Calculated properties

formula & system & theory & remark & result \\
\hline
(2×1) Si(100) with Br on every dimer atom, one each & etch step (*Si)2(*SiBr)SiBr + H(g) → Si-H-Si, with the radical bridging the two atoms whose bond has parted (H• breaking the Si-Si back bond), 1.18 nm² cell & HSE06-D3(BJ)//r²SCAN+rVV10 with a ωB97M-V cluster correction & r2SCAN+rVV10 missed its lab check on barriers; semilocal DFT tends to lower or remove radicals' barriers; the saddle covers only a later part of the step; the saddle covers only part of the step & reverse reaction barrier 0.26 eV \\
hydroxylated α-quartz SiO₂(0001) (9.7 geminal silanols/nm²) & etch step (*O)2SiF(OH) + HF(g) + NH3(g) → (*O)2SiF2 + H2O(g) + NH3(g) (HF replacing OH, with NH3 as the proton's relay), 1.44 nm² cell & HSE06-D3(BJ)//r²SCAN+rVV10 with a CCSD(T) cluster correction & r2SCAN+rVV10 missed its lab check on barriers; a higher saddle may lie on the way; the saddle covers only a later part of the step; the saddle covers only part of the step; the saddle may be that of another motion & reverse barrier from an intermediate 0.40 eV \\